First-principles data

## AgBiPI (R3m, #160)
MACE-MPA-0 (machine-learned potential) results
shear modulus (VRH average): 3.64 GPa
VRH Young's modulus: 10.32 GPa
elastic modulus C11: 41.85 GPa
elastic modulus C12: 21.47 GPa
elastic modulus C13: 14.13 GPa
elastic modulus C33: 21.19 GPa